Computed values

tetragonal strontium hafnium niobium selenide (Sr₂HfNbSe₆) (P4/mmm) by DFT-HSE06 (remark: doubtful: it includes the strain energy of another functional's geometry) -> formation energy -1.38 eV per atom
GeSb4S7 (P-3m1) by DFT (LDA) -> formation energy -0.35 eV per atom
HfRuNi4 (F-43m) by MS1 (remark: doubtful: it includes the strain energy of another functional's geometry) -> formation energy -0.28 eV per atom
rhombohedral Re₃S₄Te₄Zr (R3m) by DFT-r2SCAN -> formation energy -0.61 eV per atom
rhombohedral Al₅AsN₄ (R-3m) by PET-OMAD-S (machine-learned potential) -> formation energy -0.96 eV per atom
MnFeNi6 (P4/mmm) by DFT-PBEsol -> formation energy -0.09 eV per atom
Co5PtCu (I4mm) by BEEF-vdW (remark: doubtful: it includes the strain energy of another functional's geometry) -> formation energy 0.08 eV per atom
orthorhombic AlAsGaN (Pmm2) by SCAN+rVV10 (remark: doubtful: it includes the strain energy of another functional's geometry) -> formation energy -0.46 eV per atom